Calculated properties

With HISS+SOC, we obtain for TiNb2B6 (R-3m) a N(E) within ~0.2 eV of E$_{F}$ of 0.199 states/eV per atom.
Calculations on cubic BaFeO$_{3}$ (No. 221) (biaxial ε$_{∥}$ = -1.2%, (111) plane) with PET-OMat-S (machine-learned potential) yield a frequency of the lowest Γ-point optical mode (negative values denote imaginary frequencies) of 162.8 cm⁻¹.
Calculations on SnSi4C5 (I-4) with PBEsol (remark: doubtful) yield an electron effective mass of 0.31 m_e.
Calculations on In3BN2P2 (P-4m2) (-0.75% biaxial strain in the (001) plane) with PET-OMAD-S (machine-learned potential) yield a frequency of the lowest Γ-point optical mode (negative values denote imaginary frequencies) of 72.71 cm⁻¹.
Calculations on CrPt$_{4}$V (No. 47) with r²SCAN (remark: doubtful) yield a V/N of 15 A^3/atom.
With r2SCAN+rVV10, we obtain for AlPS$_{3}$Se (No. 1) a V/N of 23 A^3/atom.
Calculations on Ge$_{4}$Mn (No. 229) with HSE06 yield a N(E) within ~0.4 eV of E$_{F}$ of 0.364 states/eV per atom, a spin polarisation near the Fermi level of 22.21 %, a largest normal-mode wavenumber at the simulation cell's Brillouin-zone center of 300.8 cm⁻¹ and a largest local magnetic moment (spin contribution) of 3.682 μB.
With LDA, we obtain for AlGa2P2Sb (Cm) a compression modulus of 76 GPa.
Calculations on AlGeMn (No. 107) (at the lattice parameters of MnAlSi) with PET-OMat-S (machine-learned potential) yield a frequency of the lowest Γ-point optical mode (negative values denote imaginary frequencies) of 259.8 cm⁻¹.
With r²SCAN, we obtain for Ga3AlN4 (I-42m) (-4.5% uniaxial strain along [001], other dimensions held) a mean NN distance of 1.883 Å, a shortest Al–X distance (X in the first shell) of 1.859 Å and a longest Al bond length in the first coordination shell of 1.859 Å.
With PET-OMat-S (machine-learned potential), we obtain for CuInNiZr (No. 216) a longitudinal sound velocity v$_{l}$ (polycrystalline) of 4.749 km/s, a polycrystalline shear wave velocity of 2.404 km/s and a Debye temperature (elastic) of 317.9 K.
With PBEsol+SOC, we obtain for ordered Rb$_{0.5}$K$_{1.5}$Po (No. 115) (remark: doubtful: it includes the strain energy of another functional's geometry) a ΔH$_{f}$ of -0.8 eV atom⁻¹.
Calculations on Co$_{2}$MnSe$_{4}$Zn (No. 111) with MACE-MPA-0 (machine-learned potential) (remark: doubtful: it relaxed to a cell whose proportions differ from the given one's by over 8%) yield a polycrystalline shear wave velocity of 1.662 km/s and a Debye temperature (elastic) of 200.8 K.
Calculations on ZrVC (Cmmm) with HSE06 (remark: doubtful: it includes the strain energy of another functional's geometry) yield a ΔH$_{f}$ of -0.6 eV atom⁻¹.
With r²SCAN, we obtain for ordered BaMg$_{0.5}$Cd$_{0.5}$ZnSe$_{3}$ (No. 12) (biaxial ε$_{∥}$ = +0.8%, (010) plane) a frequency of the lowest Γ-point optical mode (negative values denote imaginary frequencies) of 39.07 cm⁻¹, a relative permittivity ε$_{r}$ (electronic contribution, averaged over directions) of 5.968 and a static refractive index n(0) averaged over directions of 2.443.
With PBEsol, we obtain for ordered SrTa$_{0.5}$Nb$_{0.5}$F$_{7}$ (No. 6) (biaxial ε$_{∥}$ = +1.5%, (001) plane) a ΔE vs. the undeformed cell of 1.522 meV atom⁻¹ and an average in-plane stress (tensile positive) of 1.192 GPa.